DFT results

r²SCAN predicts that Ba8Pt3S in R-3m has a lattice constant a of 9.204 Å and a lattice constant c of 22.85 Å.
HSE predicts that Si(O) (site 5 of 5) in Y2GeO5 in No. 15 (substitution level 1/20) has a lattice constant a of 14.80 Å, a lattice constant b of 6.875 Å, a lattice constant c of 10.73 Å, a mean distance from the doped site to its nearest neighbour of 1.814 Å and a change in volume per atom of 1.700 %.
r²SCAN predicts that La2PtNi3As4 in No. 21 has a lattice constant a of 6.093 Å, a lattice constant b of 6.103 Å and a lattice constant c of 9.522 Å.
r2SCAN+D3(BJ) gives Si(S) in 1T-PtS2 (substitution level 1/18) a lattice constant a of 3.564 Å and a mean distance from the doped site to its 3 nearest neighbours of 2.363 Å.
r²SCAN gives S substituting for Se (next to 2 Bi, 3 In and 1 La) in LaIn2BiSe4 in P2/m (1 in 16) a lattice constant a of 7.484 Å.
r²SCAN gives Pd(Co) (site 2 of 2) in Co4PtNi15 in No. 123 (12.5% Pd substitution) a lattice constant a of 3.561 Å, a lattice constant c of 17.34 Å, a mean distance from the doped site to its 12 nearest neighbours of 2.533 Å and a change in volume per atom of 1.046 %.
r²SCAN gives K3SeO4F in I4/mcm a lattice constant a of 7.282 Å and a lattice constant c of 11.43 Å.
Experiment gives Fe3Ge (Pm-3m) a = 3.66 Å (cubic L1_2 (ε1)). GGA-PBEsol predicts that L12 Fe3Ge has a lattice constant a of 3.582 Å.
r²SCAN gives Ta8PdIr23 in P4/mmm a lattice constant a of 7.810 Å and a lattice constant c of 7.777 Å.
HSE predicts that GaAl2N3 in C2/m has a lattice constant a of 12.61 Å, a lattice constant b of 2.894 Å, a lattice constant c of 5.794 Å, a density of 5.347 g/cm³, a mean distance to the nearest neighbour of 2.025 Å and a β of the conventional cell of 103.3 °.
r²SCAN gives LaAg2Al2 in P4/nmm a lattice constant a of 4.447 Å and a lattice constant c of 10.80 Å.
r2SCAN+D3(BJ) gives Al(In) in InSiTe3 in No. 162 (substitution level 1/6) a lattice constant a of 7.046 Å, a lattice constant c of 7.217 Å, a mean distance from the doped site to its 6 nearest neighbours of 2.864 Å and a change in volume per atom of -1.070 %.
r²SCAN predicts that Pd substituting for Ge in chalcopyrite CdGeAs2 in I-42d (1 in 8) has a lattice constant a of 5.994 Å, a lattice constant c of 11.24 Å, a mean distance from the doped site to its 4 nearest neighbours of 2.409 Å and a change in volume per atom of -0.205 %.
r²SCAN gives Sb(Sn) in TlSn2Br5 in No. 69 (substitution level 1/8) a lattice constant a of 11.98 Å, a lattice constant b of 12.06 Å, a lattice constant c of 14.52 Å, a mean distance from the doped site to its 8 nearest neighbours of 3.236 Å and a change in volume per atom of 1.214 %.
GGA-PBEsol gives Gd(Y) in LaYAgCu in No. 216 (substitution level 1/8) a lattice constant a of 7.207 Å, a mean distance from the doped site to its 8 nearest neighbours of 3.150 Å and a change in volume per atom of 0.128 %.
r²SCAN predicts that TiSn3S7Se in No. 160 has a lattice constant a of 7.450 Å and a lattice constant c of 17.47 Å.